compound & space group & case & theory & remark & result \\
\hline
NbWCr4 & Pmma & - & DFT-PBEsol & - & average volume per atom 13.1 Å^3/atom \\
HfPtSe3Te & Cm & under an applied pressure of 1.5 GPa & r2SCAN+rVV10 & - & cell length a 13.95 Å; unit-cell parameter b 3.714 Å; length of lattice vector c 6.238 Å; ρ 8.425 g/cc; mean NN distance 2.567 Å; mean Hf-site bond distance (CN = 8) 2.844 Å \\
Co7Al & Fm-3m & - & OFR2 & - & magnetization M 1.31 μ_B/atom \\
AgCd2AlS4 & I-42m & - & DFT-HSE06 & - & bulk modulus K 62 GPa \\
Au2NiSn & P4/mmm & - & DFT-r2SCAN & doubtful & mean Fermi velocity ⟨v_F⟩ 6.236 10⁵ m/s \\
Ti5ZnGa2 & I4/mmm & - & DFT-r2SCAN & - & formation energy -0.32 eV atom⁻¹ \\
ScIn2SiS2 & C2/c & at 4 GPa & revTPSS & - & density of states within about 0.4 eV of the Fermi energy 0.287 states/eV per atom \\
NpSb & Fm-3m & - & DFT-PBEsol & - & magnetization M 1.96 μ_B/atom \\
LiCe2OsO6 & P21/c & - & DFT-PBEsol & - & magnetization M 0.10 μ_B/atom \\
PtAu4Mg4 & I4/mmm & with the lattice vectors of PtAu4Ag4 & DFT-r2SCAN & - & mean NN distance 2.816 Å; mean Mg-site bond distance (CN = 12) 2.886 Å \\
Al4Zr2C5 & R-3m & +0.75% (10-10) biaxial strain & DFT-r2SCAN & - & out-of-plane strain normal to (10-10) -0.381 % \\
Co2RuPd & P21/m & - & PET-OMat-S (machine-learned potential) & without LO-TO splitting & highest phonon wavenumber at q = 0 (without LO–TO splitting) 242 cm^-1 \\
Ca2Co2NiGe2 & Pmma & - & DFT-PBE & - & average volume per atom 18.1 Å^3/atom \\
KNi2Se2 & I4/mmm & with the lattice vectors of KNi2S2 & DFT-HSE06 & doubtful: it relaxed to a cell whose proportions differ from the given one's by over 8% & density of states within about 0.2 eV of the Fermi energy 0.638 states/eV per atom \\
HfFe4Pd & F-43m & - & DFT-PBEsol & - & magnetization M 1.27 μ_B/atom \\
AuInS2 & P4_2/m & -0.5% (001) biaxial strain & DFT-HSE06 & - & calculated minimum vertical band gap 4.180 eV; m_h* (harmonic average over directions) 1.502 m0 \\